Within G0W0 from r2SCAN, tetragonal TlInSe2 (start: r²SCAN) is found to have a minimum direct G0W0 band gap (r2SCAN starting point) of 1.55 eV and an offset of the smallest direct gap above the band gap in G0W0 starting from r2SCAN of 0.00 eV. Experiment gives it a smallest direct gap of 1.36 eV (TlSe type, single crystal, forbidden direct transition, extrapolated to zero pressure, optical absorption). Within G0W0 from r2SCAN, monoclinic Sr3Sn4Se7 (No. 5) (start: r²SCAN) is found to have a minimum direct G0W0 band gap (r2SCAN starting point) of 1.47 eV and an offset of the smallest direct gap above the band gap in G0W0 starting from r2SCAN of 0.02 eV. trigonal Sr2SCl2 (No. 164) was studied in G0W0 from r2SCAN, where its minimum direct G0W0 band gap (r2SCAN starting point) equals 6.31 eV and its offset of the smallest direct gap above the band gap in G0W0 starting from r2SCAN equals 0.18 eV. Within G0W0 from r2SCAN, K2PtF6 (Pnma) (start: r²SCAN) is found to have a minimum direct G0W0 band gap (r2SCAN starting point) of 7.34 eV and an offset of the smallest direct gap above the band gap in G0W0 starting from r2SCAN of 0.06 eV. tetragonal CaInAlTe4 (No. 125) (start: r²SCAN) was studied in G0W0 from r2SCAN, where its minimum direct G0W0 band gap (r2SCAN starting point) equals 1.90 eV and its offset of the smallest direct gap above the band gap in G0W0 starting from r2SCAN equals 0.32 eV. Within G0W0 from r2SCAN, Ta2N3F (C2/m) (start: r²SCAN) is found to have a minimum direct G0W0 band gap (r2SCAN starting point) of 3.21 eV and an offset of the smallest direct gap above the band gap in G0W0 starting from r2SCAN of 0.18 eV. alpha-LiFeO2-type LiInO2 (start: r²SCAN) was studied in G0W0 from r2SCAN, where its minimum direct G0W0 band gap (r2SCAN starting point) equals 4.57 eV and its offset of the smallest direct gap above the band gap in G0W0 starting from r2SCAN equals 0.65 eV. Within G0W0 from r2SCAN, rhombohedral NaLuO2 (No. 166) is found to have a minimum direct G0W0 band gap (r2SCAN starting point) of 6.45 eV and an offset of the smallest direct gap above the band gap in G0W0 starting from r2SCAN of 0.00 eV. Within G0W0 from r2SCAN, trigonal Cs2LiAlCl6 (No. 164) (start: r²SCAN) is found to have a minimum direct G0W0 band gap (r2SCAN starting point) of 8.10 eV and an offset of the smallest direct gap above the band gap in G0W0 starting from r2SCAN of 0.00 eV. Within G0W0 from r2SCAN, rhombohedral BaHf(BO3)2 (No. 148) is found to have a minimum direct G0W0 band gap (r2SCAN starting point) of 7.75 eV and an offset of the smallest direct gap above the band gap in G0W0 starting from r2SCAN of 0.00 eV. orthorhombic AlOBr (No. 29) was studied in G0W0 from r2SCAN, where its minimum direct G0W0 band gap (r2SCAN starting point) equals 6.17 eV and its offset of the smallest direct gap above the band gap in G0W0 starting from r2SCAN equals 0.00 eV. scheelite-type BaWO4 was studied in G0W0 from r2SCAN, where its minimum direct G0W0 band gap (r2SCAN starting point) equals 7.42 eV and its offset of the smallest direct gap above the band gap in G0W0 starting from r2SCAN equals 0.06 eV.